DFT results

Task: estimate the PET-OMat-S (machine-learned potential) result for Cd3HgSe2Te2 [Amm2].
Answer: Voigt–Reuss–Hill shear modulus 13.83 GPa, Hill Young's modulus E$_{H}$ 37.08 GPa, Voigt-Reuss-Hill Poisson ratio ν$_{VRH}$ 0.341, polycrystalline longitudinal sound velocity 3.107 km/s, speed of sound (shear waves, polycrystal) 1.526 km/s and elastic Debye temperature θ$_{D}$ 158.7 K

Task: estimate the rVV10 result for monoclinic ordered Hf$_{0.25}$Zr$_{0.25}$Ti$_{0.5}$SSe [C2/m] (external pressure of 4 GPa).
Answer: V/N 20.9 Å3/atom

Q: What does DFT-PBEsol give for tetragonal GaLuH$_{4}$F$_{2}$ [I4/mmm] (remark: doubtful)?
A: The reciprocal of the direction-averaged inverse hole effective mass is 0.474 m₀.

Task: estimate the DFT-r2SCAN result for SrCaNi2O4 [I4/mmm].
Answer: total magnetic moment per atom 0.21 μB per atom

Task: estimate the DFT-PBEsol result for orthorhombic Al$_{2}$Ir$_{2}$Fe$_{2}$MnTi [Fmm2].
Answer: total magnetic moment per atom 0.38 μB per atom

Task: estimate the DFT-HSE06 result for tetragonal Zr$_{3}$GeO$_{8}$ [I$\bar{4}$2m] (external pressure of 4.5 GPa).
Answer: m$_{e}$* 1.17 m₀

Task: estimate the DFT-r2SCAN result for tetragonal intermetallic Zr$_{5}$Cu$_{3}$ [P4/mmm].
Answer: V/N 18.8 Å3/atom

Q: What does DFT-r2SCAN give for tetragonal intermetallic LaCoAl$_{6}$ [P4/mmm]?
A: The E$_{form}$ is -0.38 eV atom⁻¹.

Q: What does rSCAN give for Zr5Sb4 [P63/mcm] (-3% biaxial strain in the (11-20) plane, other dimensions held)?
A: The electronic DOS in a window of about ±0.4 eV centered on the Fermi energy is 0.540 states/eV per atom.

Task: estimate the DFT-r2SCAN result for orthorhombic barium palladium oxide (Ba$_{2}$Pd$_{3}$O$_{5}$) [Cmmm] (external pressure of 20 GPa).
Answer: V/N 13.6 Å3/atom

Q: What does rVV10 give for CrMnSe4 [C2/m] (remark: without LO-TO splitting)?
A: The ω$_{max}$(Γ) is 255 cm-1.

Task: estimate the DFT-HSE06 result for tetragonal nickel cobalt silicide (Ni$_{6}$CoSi$_{7}$) [P4/mmm] (-0.5% (100) biaxial strain).
Answer: electronic DOS in a window of about ±0.4 eV centered on the Fermi energy 0.220 states/eV per atom, strain energy E$_{s}$ 0.241 meV per atom and half-trace of the in-plane stress tensor (compression negative) -0.359 GPa

Task: estimate the MACE-MPA-0 (machine-learned potential) result for YNbSe4 [C2/c] (+1.5% biaxial strain in the (100) plane).
Answer: V/N 25.6 Å3/atom

Task: estimate the PBEsol+DMFT result for cubic manganese sulfide (MnS$_{2}$) [Fd$\bar{3}$m] (at the lattice parameters of TiS$_{2}$).
Answer: largest paramagnetic-state d-shell local moment at long times 3.054 Bohr magnetons and instantaneous d-shell moment (maximum over sites) 3.301 Bohr magnetons

Q: What does DFT-r2SCAN give for hexagonal ordered Ti$_{2}$Sn$_{0.5}$Si$_{0.5}$C [P$\bar{6}$m2] (-1% axial strain in the [11$\bar{2}$0] direction)?
A: The mean transverse strain ε$_{trans}$ is 0.224 %.

Task: estimate the DFT-HSE06 result for orthorhombic ordered Mg$_{0.5}$Zn$_{1.5}$PbTe$_{3}$ [Pmm2] (at the lattice parameters of MgCd$_{2}$Zn$_{3}$Te$_{6}$).
Answer: theoretical min. direct gap 1.434 eV

Q: What does DFT-PBEsol give for tetragonal NiFeYBaO$_{5}$ [P4mm] (remark: doubtful)?
A: The total magnetic moment per atom is 0.32 μB per atom.

Task: estimate the DFT-PBEsol result for MgHg4Se2Te3 [I-4m2].
Answer: lowest Γ-point phonon frequency excluding acoustic modes (imaginary reported as negative) 18.66 cm-1

Task: estimate the DFT-PBEsol result for tetragonal zinc nitride (Zn$_{3}$N$_{2}$) [I4/mmm].
Answer: D$_{calc}$ 6.462 g/cm³, mean nearest-neighbor separation 1.960 Å, a 3.074 Å, c lattice constant 12.19 Å and avg. 1NN shell distance (Zn site) 2.124 Å
In experiments on Zn3N2 (Ia-3), the density is 6.2 g/cm³ (powder).

Q: What does DFT (LDA) give for trigonal PtZr$_{3}$S$_{6}$Se$_{2}$ [P3m1] (-3% (0001) biaxial strain) (remark: doubtful: the gap is so narrow that the bands may be crossed or inverted)?
A: The theoretical band gap is 0.02 eV.

Q: What does DFT-r2SCAN give for tetragonal intermetallic CrPd$_{6}$In [P4/mmm] (+1% axial strain in the [100] direction)?
A: The total magnetic moment per atom is 0.00 μB per atom.

Q: What does DFT-PBEsol give for trigonal intermetallic Ni$_{7}$PtSn$_{8}$ [P$\bar{3}$m1] (-2.25% axial strain in the [1$\bar{1}$00] direction)?
A: The V/N is 17.1 Å3/atom.

Q: What does DFT-r2SCAN give for hexagonal calcium mercury germanide (CaHgGe) [P6$_{3}$mc]?
A: The D$_{calc}$ is 7.430 g/cm³, the mean nearest-neighbor separation is 2.844 Å, the a is 4.598 Å, the c lattice constant is 7.650 Å and the shortest Hg nearest-neighbor distance is 2.737 Å.

Task: estimate the PET-OMAD-S (machine-learned potential) result for orthorhombic intermetallic Rh$_{2}$NiCuAl$_{4}$ [Amm2] (external pressure of 10 GPa).
Answer: V/N 12.1 Å3/atom

Q: What does DFT-r2SCAN give for EuLiP [P63/mmc]?
A: The total magnetic moment per atom is 2.33 μB per atom.

Q: What does TM give for Cs3CrO8 [I-42m]?
A: The total magnetic moment per atom is 0.08 μB per atom.

Task: estimate the DFT-HSE06 result for hexagonal barium palladium nickel antimonide (Ba$_{2}$PdNiSb$_{2}$) [P$\bar{6}$m2] (+2.4% equibiaxial strain in (0001), other strain components zero) (remark: doubtful: the cells may be in different spin or electronic states, so their differences needn't come from the stated change).
Answer: half-trace of the in-plane stress tensor (compression negative) 3.254 GPa

Task: estimate the rVV10 result for triclinic C$_{14}$H$_{4}$O$_{12}$ [P$\bar{1}$].
Answer: reciprocal of the direction-averaged inverse hole effective mass 1.921 m₀

Q: What does TPSSh give for triclinic ordered CdSi$_{0.5}$Ge$_{0.5}$P$_{1.5}$Sb$_{0.5}$ [P1]?
A: The theoretical band gap is 1.30 eV.

Q: What does SOGGA give for cubic nickel silicide (Ni$_{7}$Si) [Fm$\bar{3}$m]?
A: The electronic DOS in a window of about ±0.2 eV centered on the Fermi energy is 1.296 states/eV per atom, the DOS spin polarization near E$_{F}$ is -60.02 % and the maximum atom-resolved spin moment is 0.517 Bohr magnetons.

Task: estimate the PET-OMAD-S (machine-learned potential) result for rhombohedral intermetallic Mg$_{2}$Sc$_{2}$Pt$_{3}$ [R$\bar{3}$m] (-3% (0001) biaxial strain).
Answer: strain energy E$_{s}$ 21.34 meV per atom and half-trace of the in-plane stress tensor (compression negative) -6.264 GPa

Task: estimate the PET-OMat-S (machine-learned potential) result for hexagonal Cs$_{3}$Cl$_{2}$Br [P$\bar{6}$m2] (remark: without LO-TO splitting).
Answer: ω$_{max}$(Γ) 133 cm-1